DFT results

FeLi₆O₆ in R3̄
functional: HSE
calculated Eg: 0.31 eV